{"formula": "PtSe2", "case": "2D slab, two layers, parallel, Se over Pt", "xc": "DFT-LDA", "electron affinity χ [eV]": 4.7}
{"formula": "CoBr2", "case": "2D slab, two layers, parallel, Br over a deeper Br", "xc": "rev-vdW-DF2", "electron affinity χ [eV]": 6.0}